We ran r²SCAN+rVV10 on a surface Zn atom (bonded to 3 O, and to O of the adsorbate; 1.7 Å below the adsorbate-free surface's top heavy atom) beside intact adsorbed HCOOH on bare amorphous InGaZnO4 (coverage 0.86 per nm²) (remark: one small patch, and a learned potential made the glass; at best metastable, as a reacted form is lower) and found that its shortest Zn–O bond length is 1.93 angstrom, its longest Zn–O bond length is 1.98 angstrom and its surface–adsorbate Zn–O bond length is 2.01 angstrom.
When a surface Zn atom (bonded to 3 O, and to Cl of the adsorbate; 0.1 Å above the adsorbate-free surface's top heavy atom; one of 4 alike) beside the adsorbed product of the step HfCl3* → HfCl2* + Cl* (earlier: HfCl4 dissociates at its bond to Cl) on bare w-ZnO(10-10) (coverage 0.75 × 10¹⁴ cm⁻²) is calculated with r²SCAN+rVV10 (remark: the product may have lower forms), the shortest Zn–O bond length is 1.89 angstrom, the longest Zn–O bond length is 2.09 angstrom and the surface–adsorbate Zn–Cl bond length is 2.37 angstrom.